Computed values

| Formula | Symmetry | System | Method | Remark | Result |
|---|---|---|---|---|---|
| orthorhombic LaPt2Ge | Pnma, no. 62 | - | PET-OMat-S (machine-learned potential) | - | bulk modulus 114 GPa |
| trigonal InGaAlAs3 | P3m1, no. 156 | selenium-on-arsenic substitution (next to 1 Al and 3 Ga), on 1 of 12 sublattice sites | PET-MAD-S 1.6 (machine-learned potential) | - | substitution energy -0.2 eV |
| orthorhombic SrYAuSe3 | Cmcm, no. 63 | phosphorus-on-selenium substitution (6-fold site), on 1 of 18 sublattice sites | CAM-B3LYP | doubtful | theoretical widest gap near the Fermi level 2.816 eV; theoretical gap between filled and empty levels 2.816 eV; net spin moment of the cell 1 μB |
| cubic AgTeF6 | Fm-3m, no. 225 | neutral missing fluorine atom, supercell size: 32 atoms | r²SCAN+SOC | - | density of states within about 0.4 eV of the Fermi level 0.152 states/eV per atom |
| orthorhombic GdCoSi3 | Fmm2, no. 42 | - | PBEsol | - | net moment 1.4 μB per atom |
| Ti2TaCo3 | P4/mmm | (101) surface, 5.5 Å film | r²SCAN | - | density of states within about 0.2 eV of the Fermi level 0.924 states/eV per atom |
| Hf4CuGa | P4/mcc | - | PET-OMat-S (machine-learned potential) | - | shear modulus (Hill average) 28.91 GPa; Young's modulus (Hill average) 79.79 GPa; elastic constant C11 153.7 GPa; elastic constant C12 94.52 GPa; elastic constant C13 92.41 GPa; elastic constant C33 134.3 GPa |
| tetragonal CaZn3Al (1 0 0) | I4mm, no. 107 | film thickness 10.4 Å | r²SCAN+D3(BJ) | - | work function 3.8 eV |
| tetragonal WCo2Ni | I-4m2, no. 119 | - | HSE06 | - | density of states within about 0.2 eV of the Fermi level 0.433 states/eV per atom; spin polarisation near the Fermi level 40.09 %; largest spin moment on one atom 1.942 μB |
| tetragonal TaWMoSi6 | I4mm, no. 107 | neutral tantalum antisite on the tungsten site, 36-atom simulation cell, with respect to the elemental phases | r²SCAN+SOC | - | defect formation energy -0.3 eV |
| monoclinic In3GaTeSe3 | Pm, no. 6 | two-dimensional (2D) nanosheet, 1L | HSE06+D3(BJ) | doubtful: it includes the strain energy of another functional's geometry | energy of formation -0.4 eV per atom |
| tetragonal Ti4Zr2Co5Rh | I4/mmm, no. 139 | - | MACE-MPA-0 (machine-learned potential) | - | volume 14 Å³ per atom |
| ZrTiTe4 | P2/m | - | r²SCAN+D3(BJ) | - | density of states within about 0.4 eV of the Fermi level 0.382 states/eV per atom |
| MgPd6Ga8 | - | slab cut parallel to the (10-11) plane, roughly 12 angstroms thick, using the ordered phase's crystallographic axes, outermost gallium atoms replaced by tin | HSE06 | - | density of states within about 0.2 eV of the Fermi level 0.288 states/eV per atom |
| monoclinic K2SrThS4 | P2/m, no. 10 | - | HSE06 | - | theoretical widest gap near the Fermi level 3.275 eV; theoretical gap between filled and empty levels 3.275 eV |
| RbMgSbBr6 | P312 | (11-20) surface, 10.6 Å film | HSE06 | - | mean distance to the nearest neighbour 2.684 Å; distance between the film's outermost nuclei 10.71 Å; shortest distance between two atoms 2.447 Å |